{"formula": "MoNi2Si3", "sg": "R3m", "case": "As substituting for Si (site 2 of 3), 1 in 12", "xc": "r²SCAN", "density of states within about 0.4 eV of the Fermi energy [states/eV per atom]": 0.436}
{"formula": "Pd3AuSn2Sb6", "sg": "R-3", "case": "Ag substituting for Pd, 1/6 substitution", "xc": "HSE", "density of states within about 0.4 eV of the Fermi energy [states/eV per atom]": 0.361}
{"formula": "Zr2S", "sg": "P6_3/mmc", "case": "neutral interstitial Kr, 24-site supercell", "xc": "r²SCAN", "density of states within about 0.4 eV of the Fermi energy [states/eV per atom]": 0.542}
{"formula": "Sc6Bi3Te2S", "sg": "C2/m", "xc": "DFT-LDA", "density of states within about 0.4 eV of the Fermi energy [states/eV per atom]": 0.546}
{"formula": "La6Al2NO", "sg": "Fm-3m", "case": "Fe substituting for Al, 1/8 substitution", "xc": "r2SCAN+rVV10", "remark": "doubtful: the run may have ended in a false, metastable or unconverged electronic or spin state", "density of states within about 0.4 eV of the Fermi energy [states/eV per atom]": 0.639, "spin polarization near the Fermi level [%]": -8.36, "net μ_spin per cell [μB]": 1.891, "largest on-site spin moment [μB]": 3.352}
{"formula": "La2YAg", "sg": "C2/m", "case": "neutral Ag self-interstitial, 32-site supercell", "xc": "HSE", "density of states within about 0.4 eV of the Fermi energy [states/eV per atom]": 0.927}
{"formula": "TiRhAs", "sg": "P31m", "case": "W substituting for Ti, 1 in 9", "xc": "r²SCAN", "density of states within about 0.4 eV of the Fermi energy [states/eV per atom]": 0.558}
{"formula": "Ba2Mg2Ga", "sg": "C2/c", "case": "neutral Ga antisite on the Mg site, 40-site supercell", "xc": "r²SCAN", "density of states within about 0.4 eV of the Fermi energy [states/eV per atom]": 0.604}
{"formula": "V2Al3", "sg": "C2/m", "xc": "mBEEF", "density of states within about 0.4 eV of the Fermi energy [states/eV per atom]": 0.424}
{"formula": "Ca6Au5Cu", "sg": "Cmmm", "case": "neutral Cu self-interstitial, 36-site supercell", "xc": "HSE", "density of states within about 0.4 eV of the Fermi energy [states/eV per atom]": 0.546}
{"formula": "ScHfN2", "sg": "P6_3/mmc", "case": "neutral interstitial B, 32-site supercell", "xc": "vdW-DF", "density of states within about 0.4 eV of the Fermi energy [states/eV per atom]": 0.236}
{"formula": "Co2Pd3Ni3", "sg": "Cm", "case": "neutral vacancy on the Pd sublattice (next to 2 Co, 6 Ni and 4 Pd), 24-site supercell", "xc": "HSE", "density of states within about 0.4 eV of the Fermi energy [states/eV per atom]": 0.299, "spin polarization near the Fermi level [%]": -26.69, "net μ_spin per cell [μB]": 23.88, "largest on-site spin moment [μB]": 2.246}